Simulation summary

* CsSrSbBr₆ (P312, trigonal): r2SCAN+rVV10 energy separation ΔE to the next valence band 0.80 eV
* Fr₂Li₃Br₅ (C2/m, monoclinic): r2SCAN+rVV10 energy separation ΔE to the next valence band 0.11 eV
* K₄PbU₃O₁₂ (Im3̄m, cubic): r²SCAN energy separation ΔE to the next valence band 0.59 eV
* Bi2Pd2O7 (Fd-3m): r²SCAN energy separation ΔE to the next valence band 0.00 eV
* Sr₃AgBiO₆ (R3̄c, rhombohedral): r²SCAN energy separation ΔE to the next valence band 0.00 eV
* NaCa2InCl8 (P2/m): r2SCAN+rVV10 energy separation ΔE to the next valence band 0.04 eV
* Na₂InO₂F (Pmmn, orthorhombic): r²SCAN energy separation ΔE to the next valence band 0.03 eV
* AuAsOS (P2₁, monoclinic): r²SCAN energy separation ΔE to the next valence band 0.34 eV
* Ba₃Te₂O₉ (P6₃/mmc, hexagonal): r²SCAN energy separation ΔE to the next valence band 0.00 eV
* dilithium peroxide (Cmce, orthorhombic): r²SCAN energy separation ΔE to the next valence band 0.04 eV
* BaSr₂AlO₄F (I4/mcm, tetragonal): r²SCAN energy separation ΔE to the next valence band 0.14 eV
* C4H9ClN2 (C2/c): r2SCAN+rVV10 energy separation ΔE to the next valence band 0.00 eV
* CsIrO₄ (C2/c, monoclinic): r²SCAN energy separation ΔE to the next valence band 0.00 eV
* Li₁₀ZnP₄S₁₆ (P1, triclinic): r²SCAN energy separation ΔE to the next valence band 0.07 eV
* C13H10BrNO (P-1): r2SCAN+rVV10 energy separation ΔE to the next valence band 0.01 eV
* C₁₄H₉Cl₂NO₅ (P1̄, triclinic): r2SCAN+rVV10 energy separation ΔE to the next valence band 0.00 eV
* calcium lanthanum sulphide (I4̄2d, tetragonal): r²SCAN energy separation ΔE to the next valence band 0.00 eV
* CsSrDyBr₆ (P3̄1c, trigonal): r2SCAN+rVV10 energy separation ΔE to the next valence band 0.00 eV
* Ba2ZnSb2 (Cmc21): r2SCAN+rVV10 energy separation ΔE to the next valence band 0.13 eV
* NaSO₂ (P2/c, monoclinic): r²SCAN energy separation ΔE to the next valence band 0.08 eV
* KTlSiS₃ (C2/m, monoclinic): r2SCAN+rVV10 energy separation ΔE to the next valence band 0.22 eV
* C₁₈H₁₀Cl₂O₂S₂ (P1̄, triclinic): r2SCAN+rVV10 energy separation ΔE to the next valence band 0.65 eV
* K₃Sc₃SnS₈ (R3̄m, rhombohedral): r²SCAN energy separation ΔE to the next valence band 0.00 eV
* Ba3ZnNb2O9 (P-3m1): r²SCAN energy separation ΔE to the next valence band 0.00 eV
* indium antimonate (Cmmm, orthorhombic): r²SCAN energy separation ΔE to the next valence band 0.42 eV
* CdBeTe₂ (Pmn2₁, orthorhombic): r2SCAN+rVV10 energy separation ΔE to the next valence band 0.22 eV
* K₃YSi₂O₇ (P6₃/mmc, hexagonal): r²SCAN energy separation ΔE to the next valence band 0.00 eV
* NbAsO₄ (P1̄, triclinic): r²SCAN energy separation ΔE to the next valence band 0.28 eV
* C₉H₈F₇NSi (P1̄, triclinic): r2SCAN+rVV10 energy separation ΔE to the next valence band 0.15 eV
* NaGeNbO5 (P21/c): r²SCAN energy separation ΔE to the next valence band 0.01 eV
* orthorhombic Ba(H₂PO₄)₂: r²SCAN energy separation ΔE to the next valence band 0.00 eV
* aluminium monosulfide (P6₃/mmc, hexagonal): r2SCAN+rVV10 energy separation ΔE to the next valence band 0.67 eV